Compound, System, Theory, Remark, Result
c-CH2CH2CH2CHCH on NiSi(111) with mixed Ni/Si termination, -, optB88-vdW//rev-vdW-DF2, the same calculation in rev-vdW-DF2 missed its lab check, "surface binding energy of the adsorbate, Eb (negative if bound) -1.75 eV; E_f (vs. CH4(g), H2(g)) 3.05 eV"
"SiHMe3 adsorbed on TiN(111), with a full layer of NH in the places of the next N", "not dissociated, surface concentration 1.08E14 cm-2", rev-vdW-DF2, not checked against measurements; an idealized termination, "adsorption energy, negative when adsorption is favourable -0.39 eV"
AsH3 adsorbate on the clean (110) face of rutile-structured TiO2, "not dissociated, surface concentration 0.87E14 cm-2", ωB97M-V//r2SCAN+rVV10, not checked against measurements; depends on the slab's thickness, "adsorption energy, negative when adsorption is favourable -0.70 eV"
BH2N(CH3)2(ads) on W(110), -, optB88-vdW//rev-vdW-DF2, the same calculation in rev-vdW-DF2 missed its lab check, "surface binding energy of the adsorbate, Eb (negative if bound) -2.58 eV; formation energy w.r.t. BH3(g) + NH3(g) + CH4(g) + H2(g) -2.38 eV"